DFT results

BaY3(BO3)4 (R32) was studied in DFT (r2SCAN), where its nearest neighbours (B–O) equals 1.36 Å, its nearest neighbours (Y–O) equals 2.20 Å and its nearest neighbours (Ba–O) equals 2.69 Å.
RbPrS2 (R-3m) was studied in r2SCAN+rVV10, where its nearest neighbours (Pr–S) equals 2.89 Å and its nearest neighbours (Rb–S) equals 3.34 Å.
Ba4Hf3S10 (I4/mmm) was studied in r2SCAN+rVV10, where its nearest neighbours (Hf–S) equals 2.48 Å and its nearest neighbours (Ba–S) equals 3.10 Å.
magnesium boron nitride (P4/mmm) was studied in DFT (r2SCAN), where its nearest neighbours (B–N) equals 1.34 Å and its nearest neighbours (Mg–N) equals 2.02 Å.
Within DFT (r2SCAN), BaB2Se6 (Cmce) is found to have a nearest neighbours (B–Se) of 2.04 Å and a nearest neighbours (Ba–Se) of 3.41 Å.
Within DFT (r2SCAN), PrPO4 (P21/c) is found to have a nearest neighbours (P–O) of 1.53 Å and a nearest neighbours (Pr–O) of 2.46 Å.
Within DFT (r2SCAN), Ti2Fe4Al3 (P-3m1) is found to have a nearest neighbours (Fe–Fe) of 2.36 Å, a nearest neighbours (Ti–Fe) of 2.42 Å and a nearest neighbours (Fe–Al) of 2.44 Å.
Within DFT (r2SCAN), B11 TiCu is found to have a nearest neighbours (Cu–Cu) of 2.54 Å and a nearest neighbours (Ti–Cu) of 2.62 Å.
Within DFT (r2SCAN), La4TiO4Se4 (C2/m) is found to have a nearest neighbours (Ti–O) of 1.89 Å, a nearest neighbours (La–O) of 2.36 Å, a nearest neighbours (Ti–Se) of 2.68 Å and a nearest neighbours (La–Se) of 3.13 Å.
Mg4Rh7P6 (Im-3m) was studied in DFT (r2SCAN), where its nearest neighbours (Rh–P) equals 2.42 Å and its nearest neighbours (Mg–Rh) equals 2.78 Å.
Within DFT (r2SCAN), Rb3CuF6 (I4/m) is found to have a nearest neighbours (Cu–F) of 1.89 Å and a nearest neighbours (Rb–F) of 2.65 Å.
Within DFT (r2SCAN), Sc3ZrO6 (P21/m) is found to have a nearest neighbours (Sc–O) of 2.04 Å and a nearest neighbours (Zr–O) of 2.21 Å.
Within r2SCAN+U, MnSbO4 (Cmmm) is found to have a nearest neighbours (Mn–O) of 1.94 Å and a nearest neighbours (Sb–O) of 1.98 Å.
Pt8Al21 (I41/a) was studied in DFT (r2SCAN), where its nearest neighbours (Pt–Al) equals 2.54 Å.
Within DFT (r2SCAN), TiV2O7 (Pa-3) is found to have a nearest neighbours (V–O) of 1.68 Å and a nearest neighbours (Ti–O) of 1.94 Å.
SrV4O10 (Cm) was studied in r2SCAN+U, where its nearest neighbours (V–O) equals 1.61 Å and its nearest neighbours (Sr–O) equals 2.50 Å.